First-principles data

| Compound | Space group | System | Method | Remark | Result |
|---|---|---|---|---|---|
| amorphous indium-zinc oxide (1:3 In:Zn) | - | O atom (neighbours Zn at 2.04 Å (which has 4 O), Zn at 2.04 Å (5 O), In at 2.14 Å (6 O), In at 2.16 Å (6 O)), quenched structure 3, no defects, broadening of 1 eV, energy axis shifted so the ZnO peak matches experiment | LAK with a full core hole on r²SCAN geometries | such values missed their lab check; a learned potential made the glass | oxygen K-edge photoabsorption onset (defined by σ reaching 0.25 Mb) 531.98 eV; center of mass of the O K-edge XAS spectrum between 528 and 548 eV 538.35 eV; energy position E_max of the only O K-edge XAS maximum 535.0 eV |
| amorphous Si3N4, surface groups: 4.3 NH2/nm² + 4.3 NH/nm² | - | reaction tBuCOOH → O2CtBu* + H* (by O-H scission, opening one of the surface's Si-N bonds; tBuCOOH = pivalic acid), 1.16 nm² surface unit cell | rev-vdW-DF2//r²SCAN+rVV10 | not checked against measurements; its edge-sharing tetrahedra may be unusually reactive; one patch of a glass that a learned potential made; the slab has a lower form | reaction energy to the adsorbed products, relative to the separated reactants -1.25 eV |
| the reaction NH3* + Cl* → NH2* + HCl* on Ni-terminated δ-Ni2Si(100) (axes b < a < c) | - | - | r²SCAN+rVV10//rev-vdW-DF2 | not checked against measurements | reaction energy with each species adsorbed separately 1.26 eV |
| a-HfO2 (6.7 OH/nm²) | - | bis(cyclopentadienyl)dimethylhafnium adsorbed on a full inhibitor layer of aniline (bound by aniline + OH* → C6H6N* + H2O; 4.2 per nm²), less one molecule per cell,, lateral cell area 1.19 nm², under 10 Pa of gas | transition-state theory on HSE06-D3(BJ)//r²SCAN+rVV10 | not checked against measurements; one patch of a glass that a learned potential made; with estimated vibrations | log10 θ_mol,eq (fractional, non-reactive) at 250 °C -6.6 |
| step in which adsorbed CCHCCHO and adsorbed O react to give adsorbed CCHCCO and adsorbed OH on Ru(10-11) | - | - | harmonic transition-state theory on rev-vdW-DF2 | this method missed its lab check on barriers | 200 °C forward rate constant per site at unit coverages, log10(k/s⁻¹) -4.8; 300 °C forward rate constant per site at unit coverages, log10(k/s⁻¹) -1.7; 400 °C forward rate constant per site at unit coverages, log10(k/s⁻¹) 0.5; common logarithm of the rate constant of the back reaction in s⁻¹ per site, at 300 °C and unit coverages 2.0 |
| amorphous SiO2 with 4.1 OH per nm² | - | reaction [C2H3O2]* + Hf(NEtMe)4 → NEtMe* + [C2H3O2]Hf(NEtMe)3 (Hf(NEtMe)4 = tetrakis(ethylmethylamido)hafnium) at a full inhibitor layer of acetic acid (bound by AcOH + OH* → C2H3O2* + H2O; 3.4 per nm²), 1.45 nm² cell | rev-vdW-DF2//r²SCAN+rVV10 | not checked against measurements; an unconfirmed saddle; one patch of a glass that a learned potential made; the slab has a lower form | apparent barrier (transition state vs. separated reactants) -0.07 eV; energy barrier with respect to the adsorbed state 0.79 eV |
| wurtzite GaN | P63mc | vacancy of N next to interstitial H, charge 0, atom: Ga with 3 N at 1.97 to 2.06 Å and 1 Ga at 2.70 Å, 1.8 Å from the defect | PBEsol ΔSCF on r²SCAN geometries | such values missed their lab check, which had only other elements | Ga 2p XPS chemical shift relative to the defect-free host -0.36 eV |
| wurtzite GaN with Be on 8.33% of the cation sites and Sn on 8.33% of the cation sites | - | stress-free, one quasi-random Ga40Be4Sn4N48 cell | LDA | not checked against measurements | static dielectric constant in the c-plane, strain-clamped 10.34; static relative permittivity εr along c at constant strain 11.59 |
| the aqueous cleavage of the Si-Si bond of Si(OH)-Si at a corner of a ten-atom cage cut from silicon and capped with H, as on a (111) face (a cluster model of silicon) by HF | - | 3 further explicit waters, etchant at 1 mol/L, associative path | ωB97M-V/C-PCM//B3LYP-D4 | this method missed its lab check | ΔGRC relative to isolated reactants (T = 25 °C) 21.1 kJ/mol; relative Gibbs energy of intermediate 1 (adduct, 25 °C, separated reactants = 0) 72.0 kJ/mol; ΔG(separated reactants → Int2) at 25 °C, with the bond cleaved and a new substituent on the central atom 94.3 kJ/mol; G_rel of the 3rd TS (2 H transfers, T = 25 °C, separated reactants as reference) 93.7 kJ/mol; Gibbs energy ΔG of the post-reactive complex relative to the reactants at infinite separation (25 °C) -65.1 kJ/mol |
| a bilayer of WSSe (S-W-Se from the bottom) on MoSSe (S-Mo-Se from the bottom) in AbA CaC stacking | - | sites lettered from the bottom, anions in capitals, strained to a common lattice | rev-vdW-DF2 | not checked against measurements | electrostatic potential step Δφ across the slab (vacuum above minus below) 1468.7 mV; rigid-layer shear mode frequency 16.7 1/cm; out-of-plane rigid-layer mode frequency 30.0 1/cm |
| InGaZnO4 (indium gallium zinc oxide) | P2/m | F(i)-Al(Zn) associate, Ga/Zn row ordering, q = 0 | r2SCAN | such values missed their lab check, which had only other elements | Zn 2p initial-state CLS (binding-energy scale, perfect-crystal reference) of one atom at a distance of 2.6 Å from the defect centre -0.14 eV; Ga 2p initial-state CLS (binding-energy scale, perfect-crystal reference) of one atom at a distance of 2.7 Å from the defect centre 0.23 eV; Zn 2p initial-state CLS (binding-energy scale, perfect-crystal reference) of one atom at a distance of 2.9 Å from the defect centre -0.15 eV; Ga 2p initial-state CLS (binding-energy scale, perfect-crystal reference) of one atom at a distance of 3.5 Å from the defect centre -0.34 eV; Ga 2p initial-state CLS (binding-energy scale, perfect-crystal reference) of one atom at a distance of 3.8 Å from the defect centre 0.15 eV |
| neutral In atom interacting with a neutral Ba atom in vacuum | - | classical trajectories on the repulsive branch of the lowest potential curve found, at the stated c.m. energy | scalar-relativistic LDA | not checked against measurements | diffusion cross section at 100 eV 5.85 Å²; diffusion cross section at 300 eV 3.68 Å²; diffusion cross section at 1000 eV 2.09 Å²; diffusion cross section at 3000 eV 1.12 Å² |
| bare Mo(110) | - | reaction [C8H17S]* + MoCl5 → Cl* + [C8H17S]MoCl4* at a full inhibitor layer of 1-octanethiol (bound by OctSH → C8H17S* + ½ H2; 5.9 per nm²), less one molecule per cell,, 1.54 nm² cell, gas at 10 Pa | transition-state theory on rev-vdW-DF2//r²SCAN+rVV10 | not checked against measurements; each molecule is taken to wait as the bound ion; from a constrained structure, not a true saddle; the adsorbed precursor is ionized, so this holds only at about one per cell; the rate leaves out the wait in a deeper state, so may be far too fast; the reference layer relaxed to a lower form; the top may be a constrained point on the way into the layer; with estimated vibrations | Arrhenius activation energy referenced to the adsorbed state at 400 °C 1.24 eV; base-10 logarithm of the unimolecular rate constant from the adsorbed state in s⁻¹ at 400 °C 2.9 |
| W5Si3 (pentatungsten trisilicide) | I4/mcm | antisite–interstitial pair (W_Si + Si_i), most stable configuration found | RPBE + dilute-defect thermodynamics with r²SCAN vibrations | not checked against measurements | log10 of the equilibrium defect concentration per lattice site at 400 °C in the stoichiometric crystal -33.2; log10 ceq (per lattice site) at 400 °C, Si-rich by 0.2 at.% -34.4; log10 ceq (per lattice site) at 400 °C, W-rich by 0.2 at.% -32.7 |
| dissociative ionization of gas-phase PdH2 by electron impact to give PdH⁺ + H + 2e⁻ | - | - | ωB97M-V//ωB97X-D3(BJ) | not checked against measurements; a species has a lower, rearranged form | 0 K thermochemical limit for the reaction 9.62 eV |
| zinc blende ZnO with Be on 41.7% of the cation sites | - | stress-free, one quasi-random Zn28Be20O48 cell | HSE06 on r²SCAN+rVV10 geometries | not checked against measurements | VBM position with the wurtzite VBM as zero, anion-aligned -0.03 eV; LUMO level relative to the wurtzite phase's LUMO, aligned at the anions -0.12 eV |